## shorted metal-ferroelectric-metal structure of Pca2_1 HfO₂(001) with W(110) as top and bottom electrodes, 8 cation planes thick, bcc W strained to fit the film, abrupt single-domain model, polarization counted from cubic fluorite, with 1/2 O added for each outermost cation at its top interface, polarized toward the top interface
HSE06 band edges on the r2SCAN+rVV10 line-up results
remark: this method missed its lab check
electron barrier Φ_e at the interface with negative bound polarization charge: 2.26 eV
electron SBH at the interface on the head side of the polarization vector: 2.57 eV
hole barrier height for polarization directed away from the interface: 3.88 eV
Φ_p (P pointing toward the interface): 3.57 eV

## shorted metal-ferroelectric-metal structure of Pca2_1 Hf₀.₅Zr₀.₅O₂(001) with W(110) as top and bottom electrodes, 8 cation planes thick, ordered alloy, bcc W strained to fit the film, abrupt single-domain model, polarization relative to cubic fluorite, Pt replacing the metal in the top electrode's first plane, P pointing away from the top interface
LDA on r2SCAN+rVV10 geometries results
remark: the same calculation in HSE06 missed its lab check; an electrode reconstructed
electron barrier Φ_e at the interface with negative bound polarization charge: 1.92 eV
electron SBH at the interface on the head side of the polarization vector: 1.72 eV
hole barrier height for polarization directed away from the interface: 2.05 eV
Φ_p (P pointing toward the interface): 2.26 eV

## zero-bias junction of FE Hf₀.₅Zr₀.₅O₂(001) (Pca2_1) with Ti-terminated TiN(111) on both sides, 8 cation planes thick, ordered alloy, rock-salt TiN strained to fit the film, abrupt single-domain model, polarization counted from cubic fluorite, with 1/2 O removed and 1/2 N added for each outermost cation at its top interface, polarized toward the top interface
PBEsol on r2SCAN+rVV10 geometries results
remark: the same calculation in HSE06 missed its lab check; the film became distorted at an interface
electron barrier Φ_e at the interface with negative bound polarization charge: 0.84 eV
electron SBH at the interface on the head side of the polarization vector: 0.42 eV
hole barrier height for polarization directed away from the interface: 3.18 eV
Φ_p (P pointing toward the interface): 3.60 eV

## short-circuited Ag(001)/PbTiO₃(001)/Ag(001) capacitor with a tetragonal P4mm film, 16 cation-plane slab terminated by TiO₂ at the bottom and PbO at the top, Ag electrodes (fcc) strained in-plane to the film, abrupt interfaces, single domain, P up (away from the bottom interface)
RPBE on r2SCAN+rVV10 geometries results
remark: the same calculation in HSE06 missed its lab check; the electrode is strained by up to 5.0%; sensitive to the k-mesh; a band edge is near the Fermi level in r2SCAN+rVV10, so carriers may spill into the film
electron barrier Φ_e at the interface with negative bound polarization charge: 0.98 eV
electron SBH at the interface on the head side of the polarization vector: 0.09 eV
hole barrier height for polarization directed away from the interface: 0.76 eV
Φ_p (P pointing toward the interface): 1.64 eV

## wurtzite Al₀.₆₇Sc₀.₃₃N(0001) film sandwiched between Ti-terminated TiN(111) electrodes under short-circuit conditions, 8 cation planes thick, ordered alloy with zigzag chains of the rarer cation, rock-salt TiN strained to fit the film, single domain, with Al in place of the metal of the electrode's first plane at its top interface, polarized toward the top interface
PBEsol with a finer k-mesh on r2SCAN+rVV10 geometries results
remark: the same calculation in HSE06 missed its lab check; the electrode is strained by up to 5.6%
electron barrier Φ_e at the interface with negative bound polarization charge: 0.49 eV
electron SBH at the interface on the head side of the polarization vector: 1.33 eV
hole barrier height for polarization directed away from the interface: 2.40 eV
Φ_p (P pointing toward the interface): 1.56 eV

## zero-bias junction of FE Hf₀.₅Zr₀.₅O₂(001) (Pca2_1) with Ti-terminated TiB₂(0001) on both sides, 8 cation layers, ordered cation arrangement, AlB₂-type TiB₂ pseudomorphic to the film, single ferroelectric domain, abrupt junctions, P relative to centrosymmetric cubic fluorite
LDA on r2SCAN+rVV10 geometries results
remark: the same calculation in HSE06 missed its lab check; a band edge is near the Fermi level in r2SCAN+rVV10, so carriers may spill into the film; electrons in the film probably pin an interface's barrier
electron SBH at the interface on the head side of the polarization vector: 0.15 eV

## wurtzite ZnO(0001) film sandwiched between Ti-terminated TiN(111) electrodes under short-circuit conditions, film with 8 cation planes, rocksalt TiN coherently strained to it, no domain walls
LDA on r2SCAN+rVV10 geometries results
remark: the same calculation in HSE06 missed its lab check; an interface reacted; sensitive to the k-mesh; carriers spilled into the film in r2SCAN+rVV10, so barriers and fields reflect a pinned band edge, not the interface
electron barrier Φ_e at the interface with negative bound polarization charge: -1.25 eV
electron SBH at the interface on the head side of the polarization vector: -0.82 eV
hole barrier height for polarization directed away from the interface: 2.00 eV
Φ_p (P pointing toward the interface): 1.57 eV

## parallel-plate capacitor of wurtzite-type Al₀.₆₇Sc₀.₃₃N(0001) with both W(110) plates grounded, 8 cation planes thick, ordered alloy with zigzag chains of the rarer cation, bcc W strained to fit the film, abrupt single-domain model, with 2/3 N added for each outermost cation at its top interface, polarized toward the top interface
LDA on r2SCAN+rVV10 geometries results
remark: the same calculation in HSE06 missed its lab check
electron barrier Φ_e at the interface with negative bound polarization charge: 0.67 eV
electron SBH at the interface on the head side of the polarization vector: 1.65 eV
hole barrier height for polarization directed away from the interface: 2.15 eV
Φ_p (P pointing toward the interface): 1.17 eV

## parallel-plate capacitor of wurtzite-type ZnO(0001) with both Ta(110) plates grounded, 8 cation monolayers thick, bcc tantalum strained to fit the film, single domain
PBEsol with a finer k-mesh on r2SCAN+rVV10 geometries results
remark: the same calculation in HSE06 missed its lab check; an electrode reconstructed; an interface reacted; a band edge is near the Fermi level in r2SCAN+rVV10, so carriers may spill into the film
electron barrier Φ_e at the interface with negative bound polarization charge: -1.14 eV
electron SBH at the interface on the head side of the polarization vector: -0.55 eV
hole barrier height for polarization directed away from the interface: 1.84 eV
Φ_p (P pointing toward the interface): 1.25 eV

## shorted capacitor of wurtzite Al0.67Sc0.33N (0001) on Al(111) and under Ru(0001), 8 cation planes thick, ordered alloy with zigzag chains of the rarer cation, fcc Al and hcp Ru strained to fit the film, abrupt single-domain model, polarized toward the top interface
RPBE on r2SCAN+rVV10 geometries results
remark: the same calculation in HSE06 missed its lab check; an electrode reconstructed
electron barrier Φ_e at the interface with negative bound polarization charge: 0.97 eV
electron SBH at the interface on the head side of the polarization vector: 1.65 eV
hole barrier height for polarization directed away from the interface: 2.13 eV
Φ_p (P pointing toward the interface): 1.45 eV

## TiC(001)/P4mm-PbZr₀.₅Ti₀.₅O₃(001)/TiC(001) capacitor under short-circuit boundary conditions, 16 cation planes thick, ending in (Zr,Ti)O2 below and PbO above, ordered alloy, rock-salt TiC strained to fit the film, abrupt single-domain model, polarized away from the top interface
r2SCAN+rVV10 results
remark: the same calculation in HSE06 missed its lab check; the electrode is strained by up to 7.7%; carriers spilled into the film in r2SCAN+rVV10, so barriers and fields reflect a pinned band edge, not the interface
electron barrier Φ_e at the interface with negative bound polarization charge: 1.50 eV
electron SBH at the interface on the head side of the polarization vector: -0.05 eV
hole barrier height for polarization directed away from the interface: 1.33 eV
Φ_p (P pointing toward the interface): 2.88 eV

## short-circuited IrAl/PbZr₀.₅Ti₀.₅O₃/IrAl (001) heterostructure with Ir-terminated IrAl and with PbZr₀.₅Ti₀.₅O₃ in the tetragonal P4mm phase, 17 cation planes thick, ending in (Zr,Ti)O2, ordered alloy, CsCl-type IrAl strained to fit the film, abrupt single-domain model
RPBE on r2SCAN+rVV10 geometries results
remark: the same calculation in HSE06 missed its lab check; the electrode is strained by up to 5.7%; sensitive to the k-mesh; carriers spilled into the film in r2SCAN+rVV10, so barriers and fields reflect a pinned band edge, not the interface
electron barrier Φ_e at the interface with negative bound polarization charge: 0.97 eV
electron SBH at the interface on the head side of the polarization vector: -0.25 eV
hole barrier height for polarization directed away from the interface: 1.54 eV
Φ_p (P pointing toward the interface): 2.76 eV

## parallel-plate capacitor of wurtzite-type Al₀.₈₆B₀.₁₄N(0001) with both Cu(111) plates grounded, 8 cation monolayers, chemically ordered with zigzag rows of the minor cation, single-domain state, abrupt contacts to fcc Cu strained onto the film
PBEsol on r2SCAN+rVV10 geometries results
remark: the same calculation in HSE06 missed its lab check; the electrode is strained by up to 6.1%
electron barrier Φ_e at the interface with negative bound polarization charge: 3.19 eV
electron SBH at the interface on the head side of the polarization vector: 2.63 eV
hole barrier height for polarization directed away from the interface: 1.23 eV
Φ_p (P pointing toward the interface): 1.80 eV

## WZ Zn₀.₆₇Mg₀.₃₃O(0001) between (0001)-oriented hafnium plates with no voltage across them, 8 cation planes across the film, ordered cation sublattice with zigzag chains of the minority species, film's in-plane lattice imposed on hcp Hf, no domain walls
PBEsol with a finer k-mesh on r2SCAN+rVV10 geometries results
remark: the same calculation in HSE06 missed its lab check; an interface reacted; a band edge is near the Fermi level in r2SCAN+rVV10, so carriers may spill into the film
electron barrier Φ_e at the interface with negative bound polarization charge: -0.53 eV
electron SBH at the interface on the head side of the polarization vector: -0.45 eV
hole barrier height for polarization directed away from the interface: 2.14 eV
Φ_p (P pointing toward the interface): 2.07 eV

## short-circuited Au(001)/PbZr₀.₅Ti₀.₅O₃(001)/Au(001) capacitor with a tetragonal P4mm film, 17 cation planes thick, ending in PbO, ordered alloy, fcc Au strained to fit the film, abrupt single-domain model
HSE06 band edges on the r2SCAN+rVV10 line-up results
remark: this method missed its lab check
electron barrier Φ_e at the interface with negative bound polarization charge: 2.48 eV
electron SBH at the interface on the head side of the polarization vector: 1.31 eV
hole barrier height for polarization directed away from the interface: 1.07 eV
Φ_p (P pointing toward the interface): 2.24 eV

## parallel-plate capacitor of wurtzite-type Al₀.₆₇Sc₀.₃₃N(0001) with both Mo(110) plates grounded, 8 cation planes thick, ordered alloy with zigzag chains of the rarer cation, bcc Mo strained to fit the film, single domain, with Y in place of all the outermost cations at its top interface, polarized toward the top interface
HSE06 band edges on the r2SCAN+rVV10 line-up results
remark: this method missed its lab check; an interface reacted
electron barrier Φ_e at the interface with negative bound polarization charge: 1.38 eV
electron SBH at the interface on the head side of the polarization vector: 2.11 eV
hole barrier height for polarization directed away from the interface: 2.91 eV
Φ_p (P pointing toward the interface): 2.18 eV

## a shorted capacitor of wurtzite AlN (0001) between Ni(001) electrodes, 8 cation planes thick, fcc Ni strained to fit the film, abrupt single-domain model
PBEsol with a finer k-mesh on r2SCAN+rVV10 geometries results
remark: the same calculation in HSE06 missed its lab check; the electrode is strained by up to 5.8%
electron barrier Φ_e at the interface with negative bound polarization charge: 2.52 eV
electron SBH at the interface on the head side of the polarization vector: 2.63 eV
hole barrier height for polarization directed away from the interface: 1.70 eV
Φ_p (P pointing toward the interface): 1.59 eV

## a shorted capacitor of polar (Pca21) Hf0.5Zr0.5O2 (111) between Pt(111) electrodes, 6 cation planes thick, ordered alloy, fcc Pt strained to fit the film, abrupt single-domain model, polarization counted from cubic fluorite, with 1/2 H added for each outermost cation at its top interface, polarized toward the top interface
LDA on r2SCAN+rVV10 geometries results
remark: the same calculation in HSE06 missed its lab check; an electrode reconstructed
electron barrier Φ_e at the interface with negative bound polarization charge: 2.04 eV
electron SBH at the interface on the head side of the polarization vector: 1.83 eV
hole barrier height for polarization directed away from the interface: 1.93 eV
Φ_p (P pointing toward the interface): 2.14 eV

## a shorted capacitor of polar (Pca21) Hf0.5Zr0.5O2 (001) between RuAl(110) electrodes, 8 cation planes thick, ordered alloy, CsCl-type RuAl strained to fit the film, abrupt single-domain model, polarization counted from cubic fluorite, with 1/2 N added for each outermost cation at its top interface, polarized toward the top interface
spin-polarized r2SCAN+rVV10 on geometries relaxed without spin results
remark: the same calculation in HSE06 missed its lab check
electron barrier Φ_e at the interface with negative bound polarization charge: 1.61 eV
electron SBH at the interface on the head side of the polarization vector: 1.39 eV
hole barrier height for polarization directed away from the interface: 3.01 eV
Φ_p (P pointing toward the interface): 3.23 eV

## short-circuited Pt(001)/BaTiO₃(001)/Pt(001) capacitor with a tetragonal P4mm film, 17 cation planes thick, ending in BaO, fcc Pt strained to fit the film, abrupt single-domain model, with La in place of all the outermost cations at its top interface, polarized away from the top interface, reached by spontaneous reversal from the opposite polarity
LDA on r2SCAN+rVV10 geometries results
remark: the same calculation in HSE06 missed its lab check
electron barrier Φ_e at the interface with negative bound polarization charge: 0.81 eV
electron SBH at the interface on the head side of the polarization vector: 0.90 eV
hole barrier height for polarization directed away from the interface: 0.97 eV
Φ_p (P pointing toward the interface): 0.88 eV

## shorted capacitor of wurtzite Al0.67Sc0.33N (0001) on Pt(111) and under Nb-ended NbN(111), 8 cation planes thick, ordered alloy with zigzag chains of the rarer cation, fcc Pt and rock-salt NbN strained to fit the film, abrupt single-domain model, polarized away from the top interface
LDA on r2SCAN+rVV10 geometries results
remark: the same calculation in HSE06 missed its lab check; the top electrode is strained by up to 5.0%
electron barrier Φ_e at the interface with negative bound polarization charge: 0.98 eV
electron SBH at the interface on the head side of the polarization vector: 1.86 eV
hole barrier height for polarization directed away from the interface: 1.85 eV
Φ_p (P pointing toward the interface): 0.97 eV

## shorted capacitor of tetragonal (P42/nmc) Hf0.5Zr0.5O2 (100) between O-ended IrO2(100) electrodes, 8 cation planes thick, ordered alloy, clamped to the polar phase's lattice, pseudocubic indices, fourfold axis in the plane along the polar phase's long axis, rutile IrO2 strained to fit the film, abrupt single-domain model
PBEsol with a finer k-mesh on r2SCAN+rVV10 geometries results
remark: the same calculation in HSE06 missed its lab check; an electrode reconstructed
two-interface average electron barrier Φ_e: 2.21 eV
hole injection barrier averaged over the top and bottom electrodes: 1.92 eV

## short-circuited asymmetric capacitor of tetragonal PbTiO₃ (001) (P4mm) on SrRuO₃(001) with SrO termination, topped by Pd(001), 17-cation-plane film with TiO₂ terminations, cubic-perovskite SrRuO₃ and fcc Pd matched to the film in-plane lattice, sharp interfaces, single domain, P pointing toward the bottom interface
PBEsol on r2SCAN+rVV10 geometries results
remark: the same calculation in HSE06 missed its lab check; carriers spilled into the film in r2SCAN+rVV10, so barriers and fields reflect a pinned band edge, not the interface
electron barrier Φ_e at the interface with negative bound polarization charge: 0.78 eV
electron SBH at the interface on the head side of the polarization vector: -0.35 eV
hole barrier height for polarization directed away from the interface: 0.85 eV
Φ_p (P pointing toward the interface): 1.99 eV

## a shorted capacitor of tetragonal (P4mm) PbZr0.5Ti0.5O3 (001) between VN(001) electrodes, 17 cation planes thick, ending in (Zr,Ti)O2, ordered alloy, rock-salt VN strained to fit the film, abrupt single-domain model
HSE06 band edges on the r2SCAN+rVV10 line-up results
remark: this method missed its lab check; sensitive to spin; carriers spilled into the film in r2SCAN+rVV10, so barriers and fields reflect a pinned band edge, not the interface
electron barrier Φ_e at the interface with negative bound polarization charge: 0.80 eV
electron SBH at the interface on the head side of the polarization vector: -0.05 eV
hole barrier height for polarization directed away from the interface: 2.74 eV
Φ_p (P pointing toward the interface): 3.59 eV

## a shorted capacitor of polar (Pca21) Hf0.5Zr0.5O2 (001) between Mo(110) electrodes, 8 cation planes thick, ordered alloy, bcc Mo strained to fit the film, abrupt single-domain model, polarization counted from cubic fluorite, with Sr in place of all the outermost cations and 1 O removed for each outermost cation at its top interface, polarized away from the top interface
TASK on r2SCAN+rVV10 geometries results
remark: the same calculation in HSE06 missed its lab check
electron barrier Φ_e at the interface with negative bound polarization charge: 2.54 eV
electron SBH at the interface on the head side of the polarization vector: 1.82 eV
hole barrier height for polarization directed away from the interface: 2.81 eV
Φ_p (P pointing toward the interface): 3.52 eV

## a shorted capacitor of polar (Pca21) Hf0.5Zr0.5O2 (001) between B-ended ZrB2(0001) electrodes, 8 cation planes thick, ordered alloy, AlB2-type ZrB2 strained to fit the film, abrupt single-domain model, polarization counted from cubic fluorite
HSE06 band edges on the r2SCAN+rVV10 line-up results
remark: this method missed its lab check
electron SBH at the interface on the head side of the polarization vector: 3.06 eV
Φ_p (P pointing toward the interface): 2.75 eV

## parallel-plate capacitor of wurtzite-type AlN(0001) with both Pt(111) plates grounded, 8 cation planes thick, fcc Pt strained to fit the film, abrupt single-domain model, with 1 N removed and 1 O added for each outermost cation at its top interface, polarized toward the top interface
HSE06 band edges on the r2SCAN+rVV10 line-up results
remark: this method missed its lab check; an electrode reconstructed
electron barrier Φ_e at the interface with negative bound polarization charge: 3.48 eV
electron SBH at the interface on the head side of the polarization vector: 0.83 eV
hole barrier height for polarization directed away from the interface: 2.11 eV
Φ_p (P pointing toward the interface): 4.76 eV

## short-circuited asymmetric capacitor of tetragonal BaTiO₃ (001) (P4mm) on SrRuO₃(001) with SrO termination, topped by Pt(001), 17 cation layers ending in TiO₂, cubic perovskite SrRuO₃ and fcc Pt coherently strained to the film, ideal abrupt interfaces, single-domain, P ↓ spontaneously reversed from P ↑
r2SCAN+rVV10 results
remark: the same calculation in HSE06 missed its lab check; sensitive to spin; a band edge is near the Fermi level in r2SCAN+rVV10, so carriers may spill into the film
electron barrier Φ_e at the interface with negative bound polarization charge: 0.39 eV
electron SBH at the interface on the head side of the polarization vector: 0.21 eV
hole barrier height for polarization directed away from the interface: 1.83 eV
Φ_p (P pointing toward the interface): 2.02 eV

## parallel-plate capacitor of wurtzite-type Zn₀.₆₇Mg₀.₃₃O(0001) with both Pd(111) plates grounded, 8 cation monolayers, chemically ordered with zigzag rows of the minor cation, single-domain state, abrupt contacts to fcc Pd strained onto the film
HSE06 band edges on the r2SCAN+rVV10 line-up results
remark: this method missed its lab check; sensitive to spin
electron barrier Φ_e at the interface with negative bound polarization charge: 1.08 eV
electron SBH at the interface on the head side of the polarization vector: 1.24 eV
hole barrier height for polarization directed away from the interface: 2.37 eV
Φ_p (P pointing toward the interface): 2.22 eV

## zero-bias junction of FE Hf₀.₅Zr₀.₅O₂(001) (Pca2_1) with Ta-terminated TaN(111) on both sides, 8 cation planes across the film, ordered alloy, misfit taken up by straining the rock-salt TaN, abrupt single-domain approximation, P measured from cubic fluorite, 1/2 N inserted per terminal cation at the top interface, upward polarization
spin-polarized r2SCAN+rVV10 on geometries relaxed without spin results
remark: the same calculation in HSE06 missed its lab check; an electrode reconstructed; the film became distorted at an interface
electron barrier Φ_e at the interface with negative bound polarization charge: 1.04 eV
electron SBH at the interface on the head side of the polarization vector: 0.99 eV
hole barrier height for polarization directed away from the interface: 3.55 eV
Φ_p (P pointing toward the interface): 3.60 eV

## wurtzite-phase Zn₀.₆₇Mg₀.₃₃O (0001) layer between two grounded B-terminated ZrB₂ (0001) contacts, 8 cation layers, cation-ordered alloy with the minority species in zigzag chains, AlB₂-structured ZrB₂ strained into lattice match with the film, sharp-interface monodomain model
LDA on r2SCAN+rVV10 geometries results
remark: the same calculation in HSE06 missed its lab check; carriers spilled into the film in r2SCAN+rVV10, so barriers and fields reflect a pinned band edge, not the interface
electron barrier Φ_e at the interface with negative bound polarization charge: -1.14 eV
electron SBH at the interface on the head side of the polarization vector: 0.78 eV
hole barrier height for polarization directed away from the interface: 2.77 eV
Φ_p (P pointing toward the interface): 0.85 eV